Within r2SCAN+rVV10 shifted to the HSE06 gap, orthorhombic C12H12NaO12Tb [C2221, orthorhombic] is found to have a refractive index at 589 nm (along a) of 1.73, a refractive index at 589 nm (along b) of 1.82 and a refractive index at 589 nm (along c) of 1.58. monoclinic Cs3RbAu2P2 [Pm, monoclinic] was studied in r2SCAN+rVV10 shifted to the HSE06 gap, where its refractive index at 589 nm (at 32° from c) equals 2.50, its refractive index at 589 nm (at 51° from a) equals 3.31 and its refractive index at 589 nm (along b) equals 3.74. Within r2SCAN shifted to the HSE06 gap, rhombohedral Li2BiIO6 [R-3, rhombohedral] is found to have a refractive index at 589 nm (across c) of 2.10 and a refractive index at 589 nm (along c) of 2.23. When Ge2ON2 (phase not stated) is measured, the refractive index is 1.8 (film, GeO2 layer nitrided by long ammonia anneal). Within r2SCAN shifted to the HSE06 gap, monoclinic Ge2ON2 [Cc, monoclinic] is found to have a refractive index at 589 nm (nearly perpendicular to the bc plane) of 1.95, a refractive index at 589 nm (along b) of 2.00 and a refractive index at 589 nm (at 7° from c) of 2.04.